Computed values

Within B3LYP-D4/C-PCM, the second transition state (TS2) on the pathway in which OH⁻ attacks Ga(OH)₂(H₂O)-PH₂ (a cluster representing GaP) in water and breaks its Ga–P bond (1 further explicit water, etchant at 1 mol/L, hydrolysis; at this point: H transfer) is found to have a Ga-P distance (bond to the leaving group) of 4.169 Å and a magnitude of the imaginary frequency of 667 cm-1.
Within rev-vdW-DF2//r2SCAN+rVV10, the reaction AlCl3 → AlCl2* + Cl* on pristine Cu(111) (slab cell with a surface area of 0.88 nm²) (remark: not checked against measurements) is found to have a reaction energy (from the separated reactants to the adsorbed products) of -1.11 eV.
Within LDA, (In, V) co-doped rutile TiO₂ with 1 In and 1 V on Ti sites in 8 formula units (lowest in energy of the arrangements tried, relaxed to σ_ij = 0, P1 space group, indexed on the ideal rutile cell with a ≤ b) (remark: not checked against measurements; undoped rutile TiO2 comes out much too soft; includes local shifts around the defects) is found to have a mean polar displacement of Ti along a of 0.007 Å, a mean polar displacement of Ti along b of 0.035 Å and a mean polar displacement of Ti along c of 0.017 Å.
the aqueous oxidation of the Ga-P bond of Ga(OH)2(H2O)-PH2 (a cluster model of GaP) by H2O2 (3 further explicit waters, etchant at 1 mol/L, multistep oxidation) was studied in ωB97M-V/C-PCM//B3LYP-D4 (remark: this method missed its lab check; includes the metal's uptake of water; the metal may hold too few waters), where its Gibbs energy of the reactant complex relative to the separated reactants (25 °C) equals -16.0 kJ/mol, its Gibbs energy of the first intermediate relative to the separated reactants (with the bond whole and no new group other than water on the metal after the oxidant has split, 25 °C) equals -323.4 kJ/mol, its Gibbs energy of the second transition state relative to the separated reactants (Ga-O forms, 25 °C) equals -312.4 kJ/mol, its Gibbs energy of the second intermediate relative to the separated reactants (with the bond whole and a new group other than water on the metal after the oxidant has split, 25 °C) equals -326.6 kJ/mol and its Gibbs energy of the product complex relative to the separated reactants (25 °C) equals -350.5 kJ/mol.
Within PBEsol ΔSCF on r2SCAN geometries, a Ru substitutional on Hf (RuHf) in m-hafnium(IV) oxide (charge -2, atom: Hf with 7 O at 1.97 to 2.28 Å, 3.9 Å from the defect) (remark: such values missed their lab check, which had only other elements; the frozen core may make Hf's shifts 10 to 20% too large; less sure, as charge may have moved towards the hole) is found to have a core-level Hf 4f binding-energy shift (relative to the perfect crystal) of -0.81 eV.
Within r2SCAN-D4//rev-vdW-DF2, Ga(C₂H₇N)H₃(s) (C₂H₇N = CNC in SMILES notation) (molecular solid crystallizing in C2/c, primitive cell containing 4 formula units) (remark: the same calculation in rev-vdW-DF2 missed its lab check on differences between like compounds; melting and decomposition are ignored; this method overstates metal-organics' vapor pressures, on average over tenfold) is found to have a log10 of the vapor pressure in Pa (-25 °C) of -0.2, a log10 of the vapor pressure in Pa (25 °C) of 2.3, a log10 of the vapor pressure in Pa (75 °C) of 4.0 and a sublimation temperature at a vapor pressure of 1 Torr of 294 K.
SiHI2 adsorbed on Si-terminated CoSi2(111) precovered with 4.0 (Cp) per nm² (1.49 nm² cell) was studied in rev-vdW-DF2 (remark: this method missed its lab check on clean surfaces; the layer rearranges into a higher form than its reference, and a lower one may exist), where its formation energy (against HI(g), SiH4(g) and H2(g)) equals -1.13 eV.
Within r²SCAN, the W-W contact between bcc (110) faces with interfacial Si at 3.5 at/nm² (written bottom/top, parallel close-packed rows) (remark: this method missed its lab check; an idealized interface; the parted faces rebuild) is found to have a work of separation (at the weakest cut) of 6.07 J/m².
Within r²SCAN, interstitial oxygen in amorphous indium zinc oxide (In:Zn = 1:5) (at a site where it rests at charge 0 as a peroxide ion, with O bonded to In at 2.16 Å, In at 2.21 Å, and O bonded to Zn at 1.97 Å, Zn at 2.00 Å) (remark: a learned potential made the glass; not checked against measurements, and a related check on crystals missed; a single hole may be bound too weakly; one site in one model; a lower form of another sort isn't counted) is found to have an effective correlation energy U of -0.25 eV.
Within rev-vdW-DF2, Ru(10-15) with adsorbed CH₃CCHC (remark: this method missed its lab check) is found to have a formation energy (against CH4(g) and H2(g)) of 2.46 eV.
An In atom (bonded to 6 O; to 5 O without the defect; 3.64 Å from the defect) at interstitial H (charge -1; as a hydroxyl; nearest metals Zn at 2.5 Å, Ga at 2.5 Å, In at 2.6 Å, In at 2.7 Å and Zn at 3.0 Å) in a-InGaZnO₄ at a low density of 5.24 g/cm³ was studied in r²SCAN (remark: not checked against measurements; a learned potential made the glass; metals trap two of the electrons, and in HSE06 such forms are almost never as stable as charge +1; includes a lasting rearrangement of the glass; without the cell's charged background, about 0.2 eV higher per unit of positive charge; with the core hole its sign may differ), where its initial-state In 1s binding-energy shift (relative to its element's mean in the defect-free film) equals -0.67 eV and its initial-state In 1s binding-energy shift (relative to the same atom without the defect) equals 0.00 eV.
Within RPBE, Br₂ adsorbed on the clean NiSi(010) surface, indexed in the Pnma setting with b shortest (coverage 0.89 per nm², reacted: split into 2 × Br (on Si), 1 Br-Br bond opened) (remark: not checked against measurements; the thin slab distorts; the surface is metastable, as it has a lower form) is found to have a reactive adsorption energy from the gas (negative if exothermic) of -3.47 eV.
Within HISS, defect complex of N_O and F near the interface of amorphous Al₂O₃ on amorphous InGaZnO₄ (0.2 Å from interface 1 on the amorphous InGaZnO₄ side) (remark: one site in one model; includes a wider rearrangement of the stack; not checked against measurements) is found to have a binding energy (positive if bound) relative to a free F atom (charge +2 before and after) of 3.52 eV and a binding energy (positive if bound) relative to a free F atom (charge +1 before and after) of 4.07 eV.
Interstitial K in cubic Y2O3 (Ia-3) was studied in DD-RSH-CAM (remark: the carriers may be the host's own; a lower state may be missing; a further charge may be stable; this method missed its lab check), where its highest stable charge equals 1 e and its lowest stable charge equals 0.00 e.
The reaction PCl3 → PCl2* + Cl* on dimerized Si(100)-(2×1) surface saturated with one H atom per dimer atom (slab cell with a surface area of 1.18 nm²) was studied in HSE06-D3(BJ)//r2SCAN+rVV10 (remark: not checked against measurements), where its reaction energy (from the separated reactants to the adsorbed products, with the surface annealed) equals -1.15 eV.
interstitial O in amorphous In-Ga oxide (In:Ga = 3:1) (at a site where it rests at charge 0 as a peroxide ion, with O bonded to In at 2.12 Å, In at 2.13 Å, In at 2.63 Å, and O bonded to In at 2.16 Å, In at 2.41 Å, In at 2.54 Å, Fermi level at the conduction band minimum, against ½O2) was studied in r²SCAN (remark: a learned potential made the glass; not checked against measurements, and a related check on crystals missed; a single hole may be bound too weakly; one site in one model), where its formation energy (charge -1) equals 0.67 eV.
Within scalar-relativistic r2SCAN, an isolated neutral Ge–Cd atom pair (Cd → Ge (at rest), vs. E_lab, classical scattering on the repulsive part of V(r), lowest state found) (remark: not checked against measurements) is found to have a nuclear stopping cross section (at 255 eV) of 545 eV Å², a nuclear stopping cross section (at 764 eV) of 1060 eV Å², a nuclear stopping cross section (at 2548 eV) of 1930 eV Å² and a nuclear stopping cross section (at 7643 eV) of 3040 eV Å².
Within ωB97M-V/SMD//B3LYP-D4, the aqueous reaction Si(OH)2(OSiH3)(CH2NH2) + H2O → Si(OH)3(CH2NH2) + SiH3(OH) (undissociated molecules at 1 mol/L in pure water, no explicit solvent) (remark: checked against only a few measurements) is found to have a Gibbs energy of reaction at 25 °C of -12.9 kJ/mol and an electronic energy of reaction of 13.2 kJ/mol.
the gas-phase dissociative ionization e⁻ + InMe2(vinyl) → InMe2 + C2H3⁺ + 2 e⁻ was studied in ωB97M-V//ωB97X-D3(BJ) (remark: not checked against measurements), where its thermochemical threshold energy at 0 K equals 11.55 eV.
Slip by 1/3[2-1-10] on the (0001) plane in CdSe (cadmium(II) selenide) (P6₃mc, No. 186) (shuffle set) was studied in PBEsol on r2SCAN geometries (remark: not checked against measurements), where its unstable stacking fault energy (relaxed only along the normal) equals 476 mJ/m².
Within vdW-DF2, CO/β-Mo₂N(001) (clean surface) (molecularly adsorbed at 0.69 per nm²) (remark: the same calculation in r2SCAN+rVV10 missed its lab check; the surface is metastable, as it has a lower form) is found to have an adsorption energy (negative if bound) of -1.08 eV.
The N–vacancy complex (NC–VC) in 4H-carborundum (4H polytype, charge 0, Cs symmetry, atom: the defect's N, with 3 Si as neighbours) was studied in r²SCAN, where its single-atom (Einstein) wavenumber (stiffest axis, with all other atoms held) equals 712 cm-1, its single-atom (Einstein) wavenumber (middle axis, with all other atoms held) equals 701 cm-1 and its single-atom (Einstein) wavenumber (softest axis, with all other atoms held) equals 450 cm-1.
Within r2SCAN-D4//ωB97X-D3(BJ), the process TaFCl₂(g) + e⁻ → TaCl₂(g) + F⁺(g) + 2e⁻ (remark: not checked against measurements; a ground state's spin is unsure) is found to have a thermochemical threshold energy at 0 K of 24.01 eV.
Within transition-state theory on optB88-vdW//r2SCAN+rVV10, the reaction Ru(acac)2(CO)2 → Ru(acac)2(CO)* + CO (Ru(acac)2(CO)2 = bis(acetylacetonato)dicarbonylruthenium) on Cu2O(100) with 5.6 bridging OH per nm² (a model of copper's native oxide) (1.43 nm² cell, gas at 10 Pa) (remark: r2SCAN+rVV10 missed its lab check on sticking probabilities; with estimated vibrations) is found to have a log10 of the net rate per site in s⁻¹, ignoring competing reactions (150 °C) of -8.8, a log10 of the net rate per site in s⁻¹, ignoring competing reactions (250 °C) of -7.8, a log10 of the net rate per site in s⁻¹, ignoring competing reactions (350 °C) of -7.1 and a log10 of the net rate per site in s⁻¹, ignoring competing reactions (450 °C) of -6.6.